Computed values

Compound  System  Theory  Transition-state imaginary frequency ν‡ (lower limit) [cm^-1]
(101) surface of α-cristobalite SiO<sub>2</sub> with 4.9 fluorine atoms per square nanometer  etch step (*O)SiF3 + HF(g) + HF(g) → *OH + HF(g) + SiF4(g) (HF breaking the last Si-O back bond, with a second HF as the proton's relay; once the site has reacted with 2 HF), 1.63 nm² surface cell  r2SCAN+rVV10  737